## gas-phase reaction Si(CH3)3(N(CH3)2) + cyclo[OSiH2OSiH2OSiH2] → Si(CH3)3(OSiH2OSiH2OSiH2N(CH3)2), second reactant: a molecular model of a siloxane ring of three Si; surface modeled: silica
transition-state theory with Eckart tunneling on r2SCAN-D4//ωB97X-D3(BJ) results
remark: not checked against measurements
log₁₀ of the second-order rate constant (cm³ molecule⁻¹ s⁻¹) in the infinite-pressure limit at 100 °C: -30.5
log₁₀ of the second-order rate constant (cm³ molecule⁻¹ s⁻¹) in the infinite-pressure limit at 200 °C: -27.6
log₁₀ of the second-order rate constant (cm³ molecule⁻¹ s⁻¹) in the infinite-pressure limit at 300 °C: -25.6
log₁₀ of the second-order rate constant (cm³ molecule⁻¹ s⁻¹) in the infinite-pressure limit at 400 °C: -24.2

## Li2AgAl [F-43m, no. 216], geometry optimized at the r²SCAN level
HSE06 + Boltzmann transport with a constant mean free path results
remark: the same calculation in r2SCAN missed its lab check
single-band carrier concentration at 295 K from the absolute value of the mean RH: 10.1 ×10²² cm⁻³
Hall-effect mobility at 295 K per nm of carrier mean free path: 0.695 cm²/Vs

## a-InGaZnO4 obtained at a quenching rate of 3 K ps⁻¹, In atom (neighbours O at 2.08, 2.08, 2.15 and 2.20 Å; H at 1.82 Å; nearest metal In at 3.17 Å; 1.82 Å from the defect) at interstitial H (charge -1; as H on metal; nearest metals In at 1.8 Å, Ga at 2.7 Å, Zn at 2.9 Å, Ga at 2.9 Å and In at 2.9 Å)
r2SCAN meta-GGA results
remark: not checked against measurements; a learned potential made the glass; usually not the lowest form at this charge; includes a lasting rearrangement of the glass; without the cell's charged background, about 0.2 eV higher per unit of positive charge; with the core hole its sign may differ
initial-state ΔBE(In 1s) vs. the In mean in the defect-free film: -0.11 eV
initial-state chemical shift of the In 1s XPS binding energy from the same atom's defect-free value: -0.13 eV

## single gas-phase pair of neutral Xe and Pt atoms, lowest-energy state found, separate α and β spatial orbitals
scalar-relativistic r2SCAN results
spin-squared expectation value ⟨S²⟩ at 0.4 Å: 2.01
spin-squared expectation value ⟨S²⟩ at 0.45 Å: 2.00
spin-squared expectation value ⟨S²⟩ at 0.5 Å: 2.01
spin-squared expectation value ⟨S²⟩ at 0.6 Å: 2.04
spin-squared expectation value ⟨S²⟩ at 0.7 Å: 1.01
spin-squared expectation value ⟨S²⟩ at 0.8 Å: 2.00

## the gas-phase dissociative ionization e⁻ + Rh(CO)(NO) → Rh(CO)⁺ + NO + 2 e⁻
PBE0-D3(BJ)//ωB97X-D3(BJ) results
remark: not checked against measurements
reaction threshold energy from thermochemistry at 0 K: 10.09 eV

## β-Si3N4(0001) slab carrying 6.0 OH and 6.0 NH surface groups per nm², butanethiol adsorbed, 1.50 nm² periodic slab model
transition-state theory on optB88-vdW//r2SCAN+rVV10 results
remark: not checked against measurements; the slab has a lower form
Arrhenius Ea for molecular desorption at 250 °C: 0.60 eV
lg(k_des/s⁻¹), molecular desorption, T = 150 °C: 9.9
lg(k_des/s⁻¹), molecular desorption, T = 250 °C: 11.2
lg(k_des/s⁻¹), molecular desorption, T = 350 °C: 12.2
lg(k_des/s⁻¹), molecular desorption, T = 450 °C: 12.8

## clean NiAl(110) slab, O atom (in CO; bonded to C) of reacted Ni(CO)4 (split into C3NiO3 (on Al and Ni) and CO (on Ni)), at a coverage of 1.08/nm²
PBEsol ΔSCF on r2SCAN+rVV10 geometries results
remark: its lab check passed, but had no case like this; other products may be lower
O 1s core-level binding energy (CLBE, Fermi-level reference, aligned to one measured peak): 532.43 eV

## Si(111) with one H bonded to every outermost Si atom, etch step (*Si)2Si(OH)2 + H2O(g) + H2O(g) → (*Si)Si(OH)3 + *SiH + H2O(g) (H2O breaking the Si-Si back bond, with a second H2O as the proton's relay; once the site has reacted with 1 H2O), in-plane supercell area: 1.15 nm2
HSE06-D3(BJ)//r2SCAN+rVV10 with a CCSD(T) cluster correction results
remark: not checked against measurements; other bonds change too
reaction energy at infinite separation of both reactants and products: -0.75 eV
energy of the adsorbed products relative to the separated reactants, before desorption: -1.02 eV
desorption energy of the product molecule: 0.27 eV

## clean C54-TiSi2(001), HfCl4 adsorbed on a full inhibitor layer of butanal (bound by butanal → C4H7O* + H*; 3.8 per nm²), less one molecule per cell,, 10 Pa gas pressure, 1.57 nm² cell
transition-state theory on rev-vdW-DF2//r2SCAN+rVV10 results
remark: not checked against measurements; the inhibitors move aside, over an unknown barrier; the slab has a lower form; with estimated vibrations
log10 of the equilibrium site occupancy (fraction of sites) by the intact molecule at 250 °C, neglecting reactions: 0.0

## gaseous CoCl2Br, name: bromodichlorocobalt
B2GP-PLYP-D3(BJ)//ωB97X-D3(BJ) results
remark: the triplet is spin-contaminated, so the true gap may differ much
spin-state splitting E_triplet − E_quintet (no ZPE): 0.62 eV

## amorphous Ga-Zn oxide (Ga:Zn = 1:1), Ga atom (bonded to 4 O; 3.48 Å from the defect) at interstitial H (charge +1; as a hydroxyl; nearest metals Zn at 2.3 Å, Zn at 2.4 Å, Zn at 2.5 Å, Zn at 2.8 Å and Zn at 3.2 Å)
r2SCAN meta-GGA results
remark: not checked against measurements; a learned potential made the glass; without the cell's charged background, about 0.2 eV higher per unit of positive charge; with the core hole its sign may differ
initial-state ΔBE(Ga 1s) vs. the Ga mean in the defect-free film: 0.34 eV
initial-state chemical shift of the Ga 1s XPS binding energy from the same atom's defect-free value: 0.05 eV

## amorphous In-Ga-Zn oxide (In:Ga:Zn = 3:1:1), O atom (bonded to 1 In, 1 Ga and 1 Zn at 1.83 to 2.25 Å), defect-free, quenched sample 3
r2SCAN meta-GGA results
remark: such values missed their lab check; a learned potential made the glass
¹⁷O quadrupole coupling C_Q (eQV_zz/h): 3.58 MHz
quadrupole asymmetry parameter η: 0.38